Relaxed structures from a DFT study of Sb at the coincidence interface of Cu(111) with Ta-terminated trigonal Ta2N(0001)

They can include metastable forms and reference structures, such as a clean host or a free molecule. Learned potentials proposed many of the starting structures, and made any amorphous part.

A periodic cell (Cu90N18SbTa36), relaxed in r2SCAN with the first 31 atoms held:
145
Lattice="8.849 2.1896 0 -6.3207 6.5687 0 0 0 24.4581" pbc="T T T"
N 0.414 4.614 19.546
N 3.371 5.349 19.546
N 1.256 7.543 19.546
N -0.437 1.718 19.59
N 2.528 2.434 19.555
N 5.494 3.158 19.59
N -2.545 3.871 19.59
N -4.647 6.081 19.555
N -1.689 6.802 19.555
Ta 1.271 1.219 20.847
Ta 4.208 1.929 20.847
Ta -2.966 5.6 20.847
Ta 7.206 2.64 20.903
Ta -0.844 3.46 20.903
Ta 2.095 4.14 20.853
Ta 4.999 4.837 20.903
Ta 0.005 6.324 20.853
Ta 2.941 7.042 20.853
Cu 0.53 4.938 23.033
Cu 3.032 5.288 23.033
Cu -3.376 7.295 23.031
Cu 1.479 7.28 23.033
Cu 0.284 0.52 23.115
Cu 1.645 2.766 23.072
Cu 4.096 3.133 23.115
Cu -1.868 5.094 23.115
Cu -4.493 5.151 23.072
Cu -0.961 7.4 23.072
Cu -0.794 2.678 23.284
Cu 6.504 2.988 23.284
Cu 5.651 5.271 23.284
Cu 2.956 2.181 0.709
Cu 1.734 4.362 0.67
Cu 0.374 6.527 0.669
Cu -4.642 6.581 0.71
Cu -2.126 6.56 0.709
Cu 2.928 6.622 0.67
Cu 0.461 2.137 0.801
Cu 5.405 2.174 0.801
Cu 7.938 2.177 0.751
Cu -0.808 4.329 0.75
Cu -3.357 4.442 0.801
Cu 4.228 4.437 0.751
Cu 6.736 4.377 0.878
Cu 1.677 5.835 2.741
Cu -0.837 1.446 2.838
Cu 4.194 1.444 2.81
Cu 1.695 1.451 2.811
Cu 2.941 3.643 2.777
Cu 5.454 3.64 2.837
Cu -2.112 3.663 2.838
Cu 0.427 3.652 2.796
Cu -0.852 5.837 2.778
Cu 4.195 5.845 2.796
Cu -3.382 5.852 2.812
Cu 0.412 8.011 2.795
Cu 2.945 8.026 2.778
Cu 1.666 2.908 4.848
Cu -4.636 5.094 4.848
Cu 0.414 5.108 4.848
Cu 2.934 5.098 4.845
Cu -0.849 7.301 4.849
Cu 1.682 7.287 4.844
Cu 0.412 0.71 4.861
Cu -0.852 2.912 4.869
Cu 4.195 2.919 4.861
Cu 6.734 2.911 4.867
Cu -2.105 5.107 4.863
Cu 5.469 5.102 4.867
Cu -3.379 7.291 4.862
Cu 0.392 2.178 6.916
Cu 2.946 2.192 6.888
Cu 5.474 2.2 6.916
Cu 7.972 2.192 6.931
Cu -0.849 4.345 6.933
Cu 1.679 4.333 6.897
Cu -3.367 4.356 6.916
Cu 4.225 4.387 6.931
Cu 6.732 4.37 6.931
Cu -2.109 6.549 6.889
Cu -4.657 6.56 6.887
Cu 0.379 6.575 6.898
Cu 2.971 6.581 6.896
Cu 4.24 1.419 8.884
Cu 1.688 1.497 8.885
Cu -3.428 5.819 8.887
Cu -0.877 1.484 9.017
Cu -2.132 3.607 9.019
Cu 3.079 3.595 9.015
Cu 5.506 3.647 9.017
Cu -0.961 5.734 9.019
Cu 2.908 8.166 9.017
Cu 0.417 3.546 9.102
Sb 1.677 5.832 9.103
Cu 4.285 5.883 9.099
Cu 0.327 8.066 9.101
Cu 2.943 0.73 10.765
Cu 0.515 1.156 11.1
Cu 4.521 2.62 11.099
Cu -2.536 4.984 11.101
Cu 6.912 2.945 11.187
Cu 2.104 2.991 11.161
Cu -0.963 3.062 11.189
Cu 5.399 4.941 11.186
Cu -4.919 5.446 11.16
Cu -1.004 6.895 11.16
Cu 0.481 4.933 11.287
Cu 3.058 5.26 11.286
Cu 1.49 7.327 11.286
Ta 2.936 0.734 13.268
Ta 5.917 1.481 13.362
Ta 0.801 2.938 13.361
Ta 3.757 3.666 13.357
Ta 6.731 4.381 13.409
Ta -1.251 5.125 13.358
Ta 4.626 6.537 13.361
Ta 2.516 8.733 13.36
Ta 1.674 5.84 13.452
N 2.515 2.417 14.644
N -4.628 6.092 14.643
N -1.711 6.828 14.642
N -0.422 1.693 14.663
N 5.452 3.165 14.663
N -2.531 3.91 14.663
N 0.403 4.618 14.697
N 3.372 5.352 14.696
N 1.252 7.556 14.695
Ta 1.257 1.219 15.928
Ta 4.202 1.949 15.927
Ta 7.153 2.682 15.947
Ta -0.853 3.41 15.947
Ta 2.1 4.131 15.948
Ta 5.049 4.871 15.947
Ta -2.959 5.604 15.928
Ta -0.016 6.333 15.948
Ta 2.946 7.065 15.949
Ta 5.89 1.46 18.293
Ta 8.844 2.191 18.294
Ta 0.834 2.91 18.292
Ta 3.791 3.641 18.294
Ta 6.736 4.374 18.315
Ta -1.276 5.101 18.294
Ta 1.679 5.835 18.283
Ta 4.634 6.563 18.293
Ta -3.377 7.294 18.283

A periodic cell (Cu90N18SbTa36), relaxed in r2SCAN with the first 31 atoms held:
145
Lattice="8.849 2.1896 0 -6.3207 6.5687 0 0 0 24.4581" pbc="T T T"
N 0.414 4.614 19.546
N 3.371 5.349 19.546
N 1.256 7.543 19.546
N -0.437 1.718 19.59
N 2.528 2.434 19.555
N 5.494 3.158 19.59
N -2.545 3.871 19.59
N -4.647 6.081 19.555
N -1.689 6.802 19.555
Ta 1.271 1.219 20.847
Ta 4.208 1.929 20.847
Ta -2.966 5.6 20.847
Ta 7.206 2.64 20.903
Ta -0.844 3.46 20.903
Ta 2.095 4.14 20.853
Ta 4.999 4.837 20.903
Ta 0.005 6.324 20.853
Ta 2.941 7.042 20.853
Cu 0.53 4.938 23.033
Cu 3.032 5.288 23.033
Cu -3.376 7.295 23.031
Cu 1.479 7.28 23.033
Cu 0.284 0.52 23.115
Cu 1.645 2.766 23.072
Cu 4.096 3.133 23.115
Cu -1.868 5.094 23.115
Cu -4.493 5.151 23.072
Cu -0.961 7.4 23.072
Cu -0.794 2.678 23.284
Cu 6.504 2.988 23.284
Cu 5.651 5.271 23.284
Cu 2.956 2.177 0.708
Cu 7.935 2.172 0.748
Cu -0.807 4.324 0.747
Cu 1.735 4.359 0.669
Cu 4.229 4.434 0.749
Cu 0.374 6.522 0.669
Cu -4.641 6.577 0.707
Cu -2.126 6.557 0.708
Cu 2.928 6.618 0.67
Cu 0.462 2.131 0.797
Cu 5.405 2.169 0.8
Cu -3.357 4.44 0.798
Cu 6.735 4.373 0.874
Cu 1.678 5.827 2.743
Cu -0.84 1.438 2.831
Cu 1.694 1.445 2.808
Cu 4.194 1.437 2.812
Cu 0.428 3.643 2.789
Cu 2.944 3.636 2.776
Cu 5.455 3.631 2.833
Cu -2.116 3.656 2.829
Cu -3.387 5.848 2.81
Cu -0.855 5.827 2.772
Cu 4.194 5.839 2.792
Cu 0.411 7.999 2.793
Cu 2.942 8.02 2.774
Cu 1.667 2.908 4.846
Cu -4.647 5.083 4.845
Cu -2.115 5.101 4.85
Cu 0.413 5.1 4.838
Cu 2.934 5.09 4.848
Cu -0.845 7.285 4.849
Cu 1.684 7.272 4.845
Cu 0.409 0.702 4.851
Cu -0.857 2.906 4.851
Cu 4.197 2.908 4.862
Cu 6.734 2.894 4.859
Cu 5.465 5.088 4.858
Cu -3.385 7.287 4.862
Cu 0.388 2.155 6.882
Cu 2.935 2.193 6.889
Cu 5.472 2.18 6.91
Cu 7.972 2.155 6.923
Cu -3.377 4.336 6.891
Cu -0.851 4.344 6.899
Cu 6.727 4.348 6.914
Cu 1.678 4.36 6.915
Cu 4.21 4.377 6.935
Cu -4.664 6.535 6.878
Cu -2.116 6.546 6.877
Cu 0.41 6.548 6.918
Cu 2.949 6.549 6.93
Cu 4.219 1.421 8.885
Cu 1.669 1.45 8.863
Cu 0.433 3.548 8.933
Cu -3.416 5.774 8.865
Cu -0.907 5.766 8.924
Cu -0.882 1.438 8.988
Cu -2.152 3.588 8.977
Cu 3.018 3.643 8.999
Cu 5.487 3.622 8.995
Cu 1.708 5.841 8.958
Cu 0.357 7.994 9.044
Cu 2.875 8.057 8.987
Cu 4.209 5.858 9.051
Cu -3.407 7.222 10.745
Cu 0.483 1.016 11.058
Cu 4.443 2.678 11.079
Cu -0.988 2.909 11.142
Cu 2.076 2.86 11.129
Sb 0.467 4.939 11.088
Cu -2.497 4.974 11.097
Cu -4.884 5.337 11.093
Cu -1.037 7.022 11.09
Cu 6.831 2.876 11.172
Cu 5.4 4.957 11.161
Cu 3.069 5.202 11.201
Cu 1.57 7.348 11.184
Ta 2.938 0.741 13.252
Ta 5.911 1.481 13.379
Ta 0.804 2.924 13.377
Ta 3.753 3.674 13.363
Ta 6.732 4.383 13.406
Ta -1.25 5.131 13.374
Ta 1.69 5.855 13.442
Ta 4.632 6.54 13.355
Ta 2.516 8.726 13.353
N 2.517 2.421 14.646
N -4.626 6.093 14.636
N -0.425 1.692 14.667
N 5.451 3.168 14.659
N -2.527 3.91 14.668
N 0.412 4.622 14.712
N 3.37 5.36 14.698
N -1.712 6.827 14.65
N 1.255 7.554 14.7
Ta 1.258 1.22 15.926
Ta 4.202 1.95 15.931
Ta 7.154 2.684 15.95
Ta 5.051 4.871 15.948
Ta -2.959 5.608 15.928
Ta -0.854 3.41 15.958
Ta 2.102 4.134 15.959
Ta -0.013 6.334 15.959
Ta 2.95 7.068 15.954
Ta 5.89 1.461 18.293
Ta 8.843 2.192 18.295
Ta 0.834 2.91 18.293
Ta 3.791 3.642 18.296
Ta 6.736 4.375 18.316
Ta -1.275 5.101 18.296
Ta 1.678 5.835 18.288
Ta 4.634 6.563 18.293
Ta -3.377 7.293 18.284

A periodic cell (Cu90N18SbTa36), relaxed in r2SCAN with the first 31 atoms held:
145
Lattice="8.849 2.1896 0 -6.3207 6.5687 0 0 0 24.4581" pbc="T T T"
N 0.414 4.614 19.546
N 3.371 5.349 19.546
N 1.256 7.543 19.546
N -0.437 1.718 19.59
N 2.528 2.434 19.555
N 5.494 3.158 19.59
N -2.545 3.871 19.59
N -4.647 6.081 19.555
N -1.689 6.802 19.555
Ta 1.271 1.219 20.847
Ta 4.208 1.929 20.847
Ta -2.966 5.6 20.847
Ta 7.206 2.64 20.903
Ta -0.844 3.46 20.903
Ta 2.095 4.14 20.853
Ta 4.999 4.837 20.903
Ta 0.005 6.324 20.853
Ta 2.941 7.042 20.853
Cu 0.53 4.938 23.033
Cu 3.032 5.288 23.033
Cu -3.376 7.295 23.031
Cu 1.479 7.28 23.033
Cu 0.284 0.52 23.115
Cu 1.645 2.766 23.072
Cu 4.096 3.133 23.115
Cu -1.868 5.094 23.115
Cu -4.493 5.151 23.072
Cu -0.961 7.4 23.072
Cu -0.794 2.678 23.284
Cu 6.504 2.988 23.284
Cu 5.651 5.271 23.284
Cu 2.963 2.17 0.708
Cu -0.803 4.32 0.748
Cu 1.742 4.353 0.669
Cu 0.382 6.516 0.672
Cu -4.636 6.571 0.708
Cu -2.118 6.55 0.714
Cu 2.932 6.611 0.672
Cu 0.467 2.126 0.795
Cu 5.413 2.163 0.804
Cu 7.941 2.166 0.752
Cu -3.353 4.434 0.8
Cu 4.236 4.427 0.751
Cu 6.741 4.37 0.874
Cu -0.83 1.431 2.829
Cu 1.703 1.433 2.806
Cu 4.206 1.426 2.818
Cu -2.104 3.649 2.833
Cu 0.441 3.633 2.788
Cu 2.958 3.623 2.778
Cu 5.47 3.621 2.836
Cu -3.376 5.837 2.812
Cu -0.84 5.818 2.782
Cu 1.69 5.813 2.75
Cu 4.205 5.826 2.793
Cu 0.423 7.985 2.803
Cu 2.952 8.005 2.776
Cu 0.421 0.676 4.842
Cu 1.691 2.891 4.842
Cu 0.432 5.085 4.85
Cu -0.839 2.893 4.851
Cu 4.223 2.894 4.867
Cu 6.754 2.878 4.864
Cu -4.633 5.058 4.85
Cu -2.104 5.09 4.855
Cu 2.96 5.072 4.851
Cu 5.484 5.073 4.862
Cu 1.697 7.247 4.86
Cu -3.371 7.269 4.863
Cu -0.83 7.268 4.869
Cu 0.418 2.112 6.848
Cu 7.992 2.128 6.929
Cu 2.981 2.168 6.887
Cu 5.504 2.164 6.921
Cu -3.36 4.316 6.907
Cu -0.854 4.343 6.889
Cu 6.744 4.33 6.915
Cu 1.727 4.361 6.899
Cu 4.239 4.359 6.949
Cu -4.647 6.495 6.867
Cu -2.102 6.523 6.9
Cu 0.424 6.535 6.963
Cu 2.958 6.52 6.958
Cu 1.735 1.344 8.85
Cu 4.269 1.4 8.894
Cu -3.406 5.755 8.89
Cu -0.884 1.36 9.005
Cu -2.183 3.572 9.025
Cu 5.526 3.594 9.021
Cu -0.909 5.761 9.011
Cu 2.887 8.027 9
Sb 0.502 3.546 9.113
Cu 3.126 3.63 9.058
Cu 1.719 5.866 9.098
Cu 4.218 5.853 9.077
Cu 0.37 7.964 9.093
Cu -3.335 7.263 10.764
Cu 0.557 1.156 11.128
Cu 4.568 2.587 11.124
Cu -2.548 4.973 11.13
Cu -4.928 5.434 11.134
Cu 6.948 2.929 11.198
Cu 2.192 2.978 11.242
Cu 5.374 4.923 11.174
Cu 3.036 5.282 11.227
Cu -0.957 6.868 11.158
Cu 1.508 7.294 11.215
Cu -0.992 3.067 11.256
Cu 0.53 4.949 11.289
Ta 2.926 0.752 13.257
Ta 5.909 1.488 13.37
Ta 0.795 2.948 13.393
Ta 3.761 3.687 13.359
Ta 6.716 4.388 13.412
Ta -1.249 5.132 13.365
Ta 1.679 5.856 13.422
Ta 4.621 6.549 13.361
Ta 2.505 8.735 13.354
N 2.517 2.427 14.643
N -4.633 6.099 14.637
N -1.718 6.836 14.638
N -0.434 1.694 14.664
N 5.447 3.171 14.669
N -2.537 3.918 14.665
N 0.406 4.637 14.697
N 3.365 5.366 14.697
N 1.251 7.558 14.693
Ta 1.253 1.223 15.926
Ta 4.197 1.954 15.927
Ta 7.15 2.689 15.948
Ta -0.857 3.416 15.948
Ta 2.096 4.14 15.947
Ta 5.046 4.878 15.95
Ta -2.96 5.613 15.924
Ta -0.016 6.338 15.946
Ta 2.943 7.072 15.948
Ta 5.89 1.462 18.292
Ta 8.844 2.192 18.294
Ta 0.834 2.912 18.29
Ta 3.79 3.642 18.295
Ta 6.736 4.375 18.316
Ta -1.277 5.102 18.293
Ta 1.677 5.836 18.285
Ta 4.633 6.564 18.291
Ta -3.378 7.294 18.284

A periodic cell (Cu90N18SbTa36), relaxed in r2SCAN with the first 31 atoms held:
145
Lattice="8.849 2.1896 0 -6.3207 6.5687 0 0 0 24.4581" pbc="T T T"
N 0.414 4.614 19.546
N 3.371 5.349 19.546
N 1.256 7.543 19.546
N -0.437 1.718 19.59
N 2.528 2.434 19.555
N 5.494 3.158 19.59
N -2.545 3.871 19.59
N -4.647 6.081 19.555
N -1.689 6.802 19.555
Ta 1.271 1.219 20.847
Ta 4.208 1.929 20.847
Ta -2.966 5.6 20.847
Ta 7.206 2.64 20.903
Ta -0.844 3.46 20.903
Ta 2.095 4.14 20.853
Ta 4.999 4.837 20.903
Ta 0.005 6.324 20.853
Ta 2.941 7.042 20.853
Cu 0.53 4.938 23.033
Cu 3.032 5.288 23.033
Cu -3.376 7.295 23.031
Cu 1.479 7.28 23.033
Cu 0.284 0.52 23.115
Cu 1.645 2.766 23.072
Cu 4.096 3.133 23.115
Cu -1.868 5.094 23.115
Cu -4.493 5.151 23.072
Cu -0.961 7.4 23.072
Cu -0.794 2.678 23.284
Cu 6.504 2.988 23.284
Cu 5.651 5.271 23.284
Cu 2.951 2.173 0.711
Cu -0.816 4.316 0.749
Cu 1.728 4.353 0.673
Cu 0.369 6.515 0.669
Cu -4.648 6.572 0.71
Cu -2.133 6.55 0.707
Cu 2.921 6.61 0.675
Cu 0.457 2.126 0.799
Cu 5.4 2.163 0.797
Cu 7.93 2.166 0.75
Cu -3.367 4.433 0.8
Cu 4.222 4.428 0.756
Cu 6.729 4.366 0.875
Cu -0.848 1.428 2.83
Cu 1.684 1.438 2.812
Cu 4.187 1.428 2.81
Cu -2.13 3.644 2.831
Cu 0.416 3.631 2.796
Cu 2.931 3.628 2.788
Cu 5.446 3.618 2.835
Cu -3.396 5.839 2.812
Cu -0.864 5.814 2.772
Cu 1.668 5.814 2.753
Cu 4.184 5.829 2.804
Cu 0.403 7.985 2.792
Cu 2.933 8.009 2.777
Cu -2.13 5.08 4.85
Cu 0.403 5.08 4.849
Cu -0.857 7.265 4.846
Cu 0.396 0.69 4.855
Cu -0.874 2.879 4.851
Cu 1.649 2.898 4.864
Cu 4.183 2.893 4.867
Cu 6.723 2.872 4.856
Cu -4.66 5.069 4.856
Cu 2.922 5.077 4.872
Cu 5.45 5.066 4.867
Cu -3.401 7.277 4.856
Cu 1.679 7.258 4.851
Cu 0.373 2.147 6.907
Cu 7.963 2.149 6.93
Cu 2.915 2.179 6.895
Cu 5.456 2.165 6.902
Cu -3.407 4.308 6.9
Cu -0.863 4.285 6.872
Cu 6.709 4.318 6.92
Cu -4.686 6.523 6.878
Cu -2.158 6.536 6.857
Cu 0.431 6.546 6.904
Cu 1.671 4.34 6.964
Cu 4.196 4.356 6.951
Cu 2.93 6.531 6.97
Cu 1.658 1.419 8.868
Cu 4.181 1.452 8.89
Cu -3.524 5.749 8.895
Cu -0.885 1.434 9.011
Cu -2.213 3.497 9.021
Cu 3.014 3.634 9.023
Cu 5.462 3.587 9.019
Cu 2.835 8.046 9.008
Cu 0.505 3.483 9.112
Sb -0.877 5.676 9.066
Cu 1.737 5.798 9.105
Cu 4.182 5.828 9.086
Cu 0.365 8.029 9.079
Cu -3.426 7.251 10.766
Cu 0.497 1.145 11.093
Cu 4.504 2.578 11.126
Cu -4.986 5.4 11.14
Cu 6.897 2.917 11.184
Cu -0.969 3.044 11.191
Cu 2.107 2.964 11.151
Cu -2.608 4.941 11.186
Cu 5.362 4.899 11.18
Cu 3.017 5.238 11.226
Cu 1.466 7.284 11.222
Cu 0.543 4.9 11.272
Cu -1.029 6.864 11.281
Ta 2.952 0.748 13.256
Ta 5.926 1.503 13.397
Ta -2.116 2.208 13.397
Ta 0.805 2.943 13.355
Ta 3.759 3.684 13.358
Ta -1.237 5.126 13.392
Ta 1.683 5.856 13.417
Ta 4.624 6.546 13.365
Ta 2.514 8.741 13.354
N 2.517 2.427 14.637
N -4.626 6.102 14.634
N -1.708 6.836 14.646
N -0.421 1.7 14.662
N 5.456 3.187 14.668
N -2.532 3.913 14.668
N 0.424 4.626 14.696
N 3.368 5.364 14.693
N 1.265 7.558 14.7
Ta 1.262 1.225 15.923
Ta 4.205 1.956 15.927
Ta -0.848 3.414 15.947
Ta 2.103 4.14 15.946
Ta 5.055 4.879 15.948
Ta -2.956 5.614 15.927
Ta -0.01 6.339 15.948
Ta 2.949 7.072 15.948
Ta 7.158 2.69 15.951
Ta 5.891 1.462 18.292
Ta 8.844 2.193 18.293
Ta 0.835 2.911 18.291
Ta 3.792 3.642 18.293
Ta 6.737 4.375 18.316
Ta -1.275 5.102 18.291
Ta 1.679 5.836 18.286
Ta 4.635 6.565 18.293
Ta -3.377 7.295 18.284

A periodic cell (Cu90N18SbTa36), relaxed in r2SCAN with the first 31 atoms held:
145
Lattice="8.849 2.1896 0 -6.3207 6.5687 0 0 0 24.4581" pbc="T T T"
N 0.414 4.614 19.546
N 3.371 5.349 19.546
N 1.256 7.543 19.546
N -0.437 1.718 19.59
N 2.528 2.434 19.555
N 5.494 3.158 19.59
N -2.545 3.871 19.59
N -4.647 6.081 19.555
N -1.689 6.802 19.555
Ta 1.271 1.219 20.847
Ta 4.208 1.929 20.847
Ta -2.966 5.6 20.847
Ta 7.206 2.64 20.903
Ta -0.844 3.46 20.903
Ta 2.095 4.14 20.853
Ta 4.999 4.837 20.903
Ta 0.005 6.324 20.853
Ta 2.941 7.042 20.853
Cu 0.53 4.938 23.033
Cu 3.032 5.288 23.033
Cu -3.376 7.295 23.031
Cu 1.479 7.28 23.033
Cu 0.284 0.52 23.115
Cu 1.645 2.766 23.072
Cu 4.096 3.133 23.115
Cu -1.868 5.094 23.115
Cu -4.493 5.151 23.072
Cu -0.961 7.4 23.072
Cu -0.794 2.678 23.284
Cu 6.504 2.988 23.284
Cu 5.651 5.271 23.284
Cu 2.961 2.175 0.706
Cu 7.939 2.17 0.746
Cu -0.803 4.322 0.748
Cu 1.74 4.358 0.669
Cu 4.234 4.435 0.748
Cu 0.378 6.519 0.669
Cu -4.636 6.574 0.711
Cu -2.121 6.554 0.712
Cu 2.931 6.617 0.67
Cu 0.469 2.13 0.796
Cu 5.408 2.167 0.796
Cu -3.354 4.438 0.801
Cu 6.742 4.373 0.87
Cu 1.683 5.823 2.746
Cu -0.828 1.437 2.823
Cu 1.707 1.443 2.81
Cu 4.203 1.433 2.809
Cu 0.438 3.641 2.791
Cu 2.953 3.635 2.772
Cu 5.464 3.631 2.822
Cu -2.107 3.651 2.829
Cu -3.376 5.841 2.819
Cu -0.845 5.82 2.78
Cu 4.197 5.839 2.797
Cu 0.416 7.995 2.788
Cu 2.948 8.016 2.774
Cu 0.426 0.703 4.843
Cu -0.84 2.903 4.85
Cu 1.687 2.911 4.846
Cu 4.212 2.907 4.846
Cu 6.747 2.896 4.838
Cu 5.471 5.089 4.85
Cu -0.836 7.274 4.847
Cu 1.688 7.266 4.844
Cu -4.644 5.083 4.856
Cu -2.1 5.085 4.862
Cu 0.424 5.09 4.857
Cu 2.936 5.088 4.853
Cu -3.366 7.279 4.866
Cu 0.423 2.176 6.874
Cu 2.965 2.19 6.876
Cu 5.491 2.172 6.873
Cu 7.997 2.157 6.888
Cu -3.374 4.335 6.9
Cu -0.829 4.331 6.935
Cu 4.209 4.38 6.912
Cu 6.738 4.358 6.886
Cu -4.647 6.545 6.884
Cu -2.091 6.518 6.889
Cu 0.421 6.52 6.929
Cu 2.941 6.541 6.947
Cu 1.687 4.353 6.959
Cu 4.244 1.405 8.854
Cu -0.811 1.48 8.888
Cu 1.7 1.483 8.86
Cu 5.47 3.635 8.925
Cu -3.413 5.786 8.87
Cu 0.386 7.939 8.941
Cu -2.125 3.614 8.983
Cu 3.025 3.65 8.995
Cu -0.861 5.728 9.013
Cu 2.905 8.048 8.966
Cu 0.458 3.597 9.062
Cu 1.689 5.798 9.051
Cu 4.216 5.859 9.055
Cu -3.364 7.263 10.737
Cu 0.607 1.091 11.083
Cu 4.345 2.659 11.062
Sb 6.901 2.889 11.089
Cu 1.989 3.006 11.108
Cu -2.463 5.001 11.068
Cu -4.87 5.348 11.095
Cu -0.986 6.931 11.13
Cu -0.892 3.093 11.187
Cu 0.486 4.986 11.19
Cu 5.361 5.027 11.173
Cu 3.021 5.19 11.191
Cu 1.575 7.186 11.16
Ta 2.935 0.738 13.242
Ta -1.245 5.126 13.342
Ta 5.9 1.478 13.39
Ta 0.807 2.944 13.38
Ta 3.736 3.68 13.376
Ta 1.679 5.835 13.409
Ta 4.63 6.544 13.358
Ta 2.519 8.723 13.363
Ta -2.127 2.213 13.45
N 2.518 2.409 14.646
N -4.63 6.098 14.638
N -1.716 6.825 14.642
N -0.421 1.683 14.674
N 5.449 3.165 14.684
N -2.534 3.932 14.673
N 0.404 4.633 14.692
N 3.366 5.372 14.695
N 1.252 7.546 14.7
Ta 1.258 1.22 15.934
Ta 4.199 1.952 15.937
Ta -0.852 3.411 15.949
Ta 2.098 4.136 15.942
Ta -2.957 5.609 15.932
Ta 7.154 2.683 15.963
Ta 5.047 4.874 15.952
Ta -0.013 6.332 15.952
Ta 2.944 7.065 15.953
Ta 5.891 1.46 18.296
Ta 8.843 2.192 18.297
Ta 0.833 2.912 18.29
Ta 3.792 3.643 18.292
Ta 6.736 4.375 18.316
Ta -1.277 5.1 18.294
Ta 1.678 5.834 18.284
Ta 4.633 6.564 18.293
Ta -3.378 7.295 18.288

A periodic cell (Cu90N18SbTa36), relaxed in r2SCAN with the first 31 atoms held:
145
Lattice="8.849 2.1896 0 -6.3207 6.5687 0 0 0 24.4581" pbc="T T T"
N 0.414 4.614 19.546
N 3.371 5.349 19.546
N 1.256 7.543 19.546
N -0.437 1.718 19.59
N 2.528 2.434 19.555
N 5.494 3.158 19.59
N -2.545 3.871 19.59
N -4.647 6.081 19.555
N -1.689 6.802 19.555
Ta 1.271 1.219 20.847
Ta 4.208 1.929 20.847
Ta -2.966 5.6 20.847
Ta 7.206 2.64 20.903
Ta -0.844 3.46 20.903
Ta 2.095 4.14 20.853
Ta 4.999 4.837 20.903
Ta 0.005 6.324 20.853
Ta 2.941 7.042 20.853
Cu 0.53 4.938 23.033
Cu 3.032 5.288 23.033
Cu -3.376 7.295 23.031
Cu 1.479 7.28 23.033
Cu 0.284 0.52 23.115
Cu 1.645 2.766 23.072
Cu 4.096 3.133 23.115
Cu -1.868 5.094 23.115
Cu -4.493 5.151 23.072
Cu -0.961 7.4 23.072
Cu -0.794 2.678 23.284
Cu 6.504 2.988 23.284
Cu 5.651 5.271 23.284
Cu 2.966 2.175 0.706
Cu -0.796 4.324 0.748
Cu 1.746 4.358 0.667
Cu 4.241 4.433 0.748
Cu 0.386 6.521 0.672
Cu -4.633 6.575 0.708
Cu -2.115 6.553 0.709
Cu 2.937 6.617 0.672
Cu 0.472 2.132 0.795
Cu 5.416 2.164 0.799
Cu 7.946 2.17 0.753
Cu -3.346 4.439 0.796
Cu -2.102 2.183 0.872
Cu 1.696 5.826 2.748
Cu -0.819 1.44 2.831
Cu 1.711 1.442 2.806
Cu 4.211 1.429 2.808
Cu 0.45 3.644 2.789
Cu 2.965 3.634 2.771
Cu 5.477 3.625 2.824
Cu -2.096 3.655 2.828
Cu -3.369 5.841 2.808
Cu -0.834 5.826 2.777
Cu 4.212 5.837 2.79
Cu 0.428 7.997 2.801
Cu 2.959 8.017 2.782
Cu 1.697 2.908 4.838
Cu 4.228 2.899 4.845
Cu -2.087 5.097 4.849
Cu 2.96 5.088 4.842
Cu 5.495 5.08 4.842
Cu 0.433 0.703 4.856
Cu -0.823 2.911 4.853
Cu 6.767 2.896 4.859
Cu -4.626 5.073 4.852
Cu 0.438 5.103 4.852
Cu -3.361 7.273 4.853
Cu -0.819 7.281 4.859
Cu 1.705 7.268 4.864
Cu -2.073 2.162 6.907
Cu 0.433 2.167 6.888
Cu 2.978 2.173 6.861
Cu 5.519 2.182 6.901
Cu 8.007 2.154 6.936
Cu -3.339 4.323 6.878
Cu -0.822 4.349 6.915
Cu 1.7 4.369 6.908
Cu 4.26 4.373 6.894
Cu -4.638 6.519 6.874
Cu -2.079 6.534 6.881
Cu 0.435 6.545 6.97
Cu 2.964 6.531 6.957
Cu 1.719 1.415 8.841
Cu -3.373 5.752 8.838
Cu 4.298 1.411 8.862
Cu 3.069 3.677 8.862
Cu -0.828 1.444 8.984
Cu -2.09 3.575 8.991
Cu 0.449 3.608 8.965
Cu 5.54 3.617 8.99
Cu -0.854 5.724 9.007
Cu 4.258 5.857 9.032
Cu 2.902 8.042 8.997
Cu 1.7 5.827 9.072
Cu 0.398 7.984 9.074
Cu -3.255 7.154 10.73
Cu 0.525 0.962 11.057
Cu 4.627 2.591 11.136
Sb 2.112 2.968 11.056
Cu -2.402 4.925 11.068
Cu -4.808 5.354 11.083
Cu -0.896 6.91 11.132
Cu 6.958 2.914 11.168
Cu -0.908 2.989 11.158
Cu 5.419 4.941 11.151
Cu 0.455 4.989 11.186
Cu 3.073 5.345 11.204
Cu 1.58 7.306 11.207
Ta 2.929 0.73 13.258
Ta 5.912 1.489 13.375
Ta 0.78 2.942 13.408
Ta 3.751 3.688 13.384
Ta 6.723 4.388 13.389
Ta -1.247 5.121 13.356
Ta 1.665 5.844 13.417
Ta 4.629 6.537 13.351
Ta 2.506 8.731 13.373
N -4.634 6.09 14.64
N -1.714 6.831 14.637
N -0.437 1.689 14.676
N 2.516 2.417 14.666
N 5.447 3.172 14.666
N -2.535 3.911 14.663
N 0.4 4.634 14.71
N 3.358 5.372 14.698
N 1.25 7.541 14.69
Ta 1.253 1.218 15.937
Ta 4.199 1.949 15.939
Ta 7.146 2.681 15.948
Ta 5.046 4.872 15.947
Ta -2.963 5.611 15.92
Ta -0.865 3.412 15.956
Ta 2.094 4.138 15.956
Ta -0.019 6.336 15.955
Ta 2.943 7.065 15.953
Ta 5.889 1.462 18.295
Ta 8.843 2.192 18.293
Ta 0.834 2.911 18.293
Ta 3.79 3.642 18.295
Ta 6.735 4.374 18.316
Ta -1.277 5.101 18.294
Ta 1.678 5.835 18.287
Ta 4.633 6.563 18.292
Ta -3.378 7.293 18.285
